DFT results

We ran r2SCAN meta-GGA on Mn substituting for Co at the coincidence interface of Si-terminated CoSi2(111) with β-Si3N4(0001) (minimum-energy site, areal solute density 1/0.49 nm⁻², commensurate 4:1 surface cells, θ = 0°, ε(Si₃N₄) = -1.2%, -1.2%) (remark: an idealized interface, with no sites tried inside the Si3N4) and found that its r_min(Mn–Si) measured from the solute is 2.39 Å, its Bader partial charge of the Mn impurity atom is 0.18 e, its magnetic moment of the Mn solute (Hirshfeld) is 2.47 μB and its V_Voronoi of the Mn solute is 14.4 Å³.